Calculated properties

Compound & Symmetry & Case & Method & Remark & Result \\
\hline
La$_{3}$CuGeSe$_{7}$ & P6$_{3}$, no. 173 & antimony atom occupying a germanium lattice site (SbGe) & r²SCAN+rVV10 with HSE06 band edges & - & number of singly occupied orbitals in the +1 charge state 0.00; number of singly occupied orbitals in the 0 charge state 1; number of singly occupied orbitals in the -1 charge state 0.00 \\
Ca$_{4}$TiN$_{4}$ & P$\bar{1}$, no. 2 & aluminum atom occupying a titanium lattice site (AlTi) & r²SCAN with HSE06 band edges & - & number of singly occupied orbitals in the +2 charge state 1; number of singly occupied orbitals in the +1 charge state 0.00; number of singly occupied orbitals in the 0 charge state 1; number of singly occupied orbitals in the -1 charge state 0.00 \\
AgMg$_{2}$GaTe$_{4}$ & I$\bar{4}$2m, no. 121 & silicon atom occupying a gallium lattice site (SiGa) & r²SCAN+rVV10 with HSE06 band edges & - & number of singly occupied orbitals in the +1 charge state 0.00; number of singly occupied orbitals in the 0 charge state 1; number of singly occupied orbitals in the -1 charge state 0.00 \\
Sr2ScGaO5 & Ima2 & Eu on Sr's site & r²SCAN with HSE06 band edges & - & number of singly occupied orbitals in the +1 charge state 6; number of singly occupied orbitals in the 0 charge state 7 \\
Mg2ZnTe3 & Cc & Te on Zn's site & r²SCAN+rVV10 with HSE06 band edges & - & number of singly occupied orbitals in the +2 charge state 0.00; number of singly occupied orbitals in the +1 charge state 1; number of singly occupied orbitals in the 0 charge state 0.00; number of singly occupied orbitals in the -1 charge state 1; number of singly occupied orbitals in the -2 charge state 0.00 \\
ABW-type RbAlSiO$_{4}$ & - & boron atom occupying a silicon lattice site (BSi) & r²SCAN with HSE06 band edges & further charges may be stable & number of singly occupied orbitals in the 0 charge state 1; number of singly occupied orbitals in the -1 charge state 0.00 \\
Si$_{5}$O(PO$_{4}$)$_{6}$ & R$\bar{3}$, no. 148 & carbon atom occupying an oxygen lattice site (CO), Wyckoff site 18f, x = 0.08, y = 0.87, z = 0.14 & r²SCAN with HSE06 band edges & - & number of singly occupied orbitals in the +2 charge state 0.00; number of singly occupied orbitals in the 0 charge state 2; number of singly occupied orbitals in the -1 charge state 1; number of singly occupied orbitals in the -2 charge state 0.00 \\
PtS2 & R-3m & N on S's site & r²SCAN+rVV10 with HSE06 band edges & - & number of singly occupied orbitals in the +1 charge state 0.00; number of singly occupied orbitals in the 0 charge state 1; number of singly occupied orbitals in the -1 charge state 0.00 \\
BeCN$_{2}$ & I$\bar{4}$m2, no. 119 & phosphorus atom occupying a nitrogen lattice site (PN) & r²SCAN with HSE06 band edges & further charges may be stable & number of singly occupied orbitals in the +2 charge state 0.00; number of singly occupied orbitals in the +1 charge state 1; number of singly occupied orbitals in the 0 charge state 0.00; number of singly occupied orbitals in the -2 charge state 0.00 \\
Cu$_{2}$MoO$_{4}$ & Fddd, no. 70 & tantalum atom occupying a molybdenum lattice site (TaMo) & r²SCAN with HSE06 band edges & - & number of singly occupied orbitals in the 0 charge state 1; number of singly occupied orbitals in the -1 charge state 0.00 \\
TlPt$_{2}$Se$_{3}$ & P$\bar{3}$m1, no. 164 & hydrogen interstitial (H$_{i}$) & r²SCAN with HSE06 band edges & - & number of singly occupied orbitals in the +1 charge state 0.00; number of singly occupied orbitals in the 0 charge state 1 \\
ZrMo$_{2}$O$_{8}$ & C2/m, no. 12 & molybdenum self-interstitial (Mo$_{i}$) & r²SCAN+rVV10 with HSE06 band edges & further charges may be stable & number of singly occupied orbitals in the +6 charge state 0.00; number of singly occupied orbitals in the +5 charge state 1; number of singly occupied orbitals in the +4 charge state 0.00; number of singly occupied orbitals in the +3 charge state 1; number of singly occupied orbitals in the +2 charge state 0.00; number of singly occupied orbitals in the +1 charge state 1 \\
CuInGeSe4 & I-4 & Cu on In's site & r²SCAN+rVV10 with HSE06 band edges & further charges may be stable & number of singly occupied orbitals in the 0 charge state 2; number of singly occupied orbitals in the -1 charge state 1; number of singly occupied orbitals in the -2 charge state 0.00 \\
rhombohedral perovskite BiAlO$_{3}$ & - & bismuth-site vacancy (VBi) & r²SCAN with HSE06 band edges & - & number of singly occupied orbitals in the -2 charge state 1; number of singly occupied orbitals in the -3 charge state 0.00 \\
MgHg$_{2}$S$_{3}$ & Imm2, no. 44 & chromium atom occupying a magnesium lattice site (CrMg) & r²SCAN+rVV10 with HSE06 band edges & - & number of singly occupied orbitals in the +2 charge state 2; number of singly occupied orbitals in the +1 charge state 3; number of singly occupied orbitals in the 0 charge state 4 \\
Ca$_{2}$LaNbO$_{6}$ & R3, no. 146 & titanium atom occupying a niobium lattice site (TiNb) & r²SCAN with HSE06 band edges & - & number of singly occupied orbitals in the +2 charge state 1; number of singly occupied orbitals in the +1 charge state 0.00; number of singly occupied orbitals in the 0 charge state 1; number of singly occupied orbitals in the -1 charge state 0.00 \\
W$_{2}$MoSe$_{2}$S$_{4}$ & P$\bar{6}$m2, no. 187 & sulfur-site vacancy (VS), Wyckoff site 2h, x = 1/3, y = 2/3, z = 0.41 & r²SCAN+rVV10 with HSE06 band edges & further charges may be stable & number of singly occupied orbitals in the 0 charge state 0.00; number of singly occupied orbitals in the -1 charge state 1; number of singly occupied orbitals in the -2 charge state 0.00 \\
Mg$_{2}$GeO$_{4}$ & Imma, no. 74 & lithium atom occupying a magnesium lattice site (LiMg), site multiplicity 4, Wyckoff letter e, coordinates 0 0.25 0.64 & r²SCAN with HSE06 band edges & further charges may be stable & number of singly occupied orbitals in the 0 charge state 1; number of singly occupied orbitals in the -1 charge state 0.00 \\
double perovskite Sr$_{2}$SmSbO$_{6}$ & - & tungsten atom occupying an antimony lattice site (WSb) & r²SCAN with HSE06 band edges & further charges may be stable & number of singly occupied orbitals in the +1 charge state 0.00; number of singly occupied orbitals in the 0 charge state 1; number of singly occupied orbitals in the -1 charge state 2 \\
ScGeSbO$_{6}$ & P4$_{2}$nm, no. 102 & germanium-on-antimony antisite (GeSb) & r²SCAN with HSE06 band edges & further charges may be stable & number of singly occupied orbitals in the 0 charge state 1; number of singly occupied orbitals in the -1 charge state 0.00 \\
As$_{2}$SeS$_{2}$ & P2$_{1}$/c, no. 14 & tin atom occupying an arsenic lattice site (SnAs), site multiplicity 4, Wyckoff letter e, coordinates 0.29 0.67 0.98 & r²SCAN+rVV10 with HSE06 band edges & - & number of singly occupied orbitals in the +1 charge state 0.00; number of singly occupied orbitals in the 0 charge state 1; number of singly occupied orbitals in the -1 charge state 0.00 \\
BaGeSi$_{3}$O$_{9}$ & P$\bar{6}$c2, no. 188 & aluminum atom occupying a germanium lattice site (AlGe) & r²SCAN with HSE06 band edges & further charges may be stable & number of singly occupied orbitals in the 0 charge state 1; number of singly occupied orbitals in the -1 charge state 0.00 \\
Mg$_{2}$VN$_{3}$ & Cmc2$_{1}$, no. 36 & lithium atom occupying a magnesium lattice site (Li$_{Mg}$) & r²SCAN with HSE06 band edges & further charges may be stable & number of singly occupied orbitals in the 0 charge state 1; number of singly occupied orbitals in the -1 charge state 0.00 \\
Ba3W2O9 & R-3c & W vacancy & r²SCAN with HSE06 band edges & further charges may be stable & number of singly occupied orbitals in the -2 charge state 0.00; number of singly occupied orbitals in the -3 charge state 1; number of singly occupied orbitals in the -4 charge state 0.00; number of singly occupied orbitals in the -6 charge state 0.00 \\